Compound	Symmetry	Method	Result
Ca3P2F4	C2221	DFT-r2SCAN	crystal density 2.83 g/cm³; cohesion energy 4.93 eV atom⁻¹
Nb2Si3Sb	P4mm	DFT-PBEsol	cell volume per atom 16.6 Å^3/atom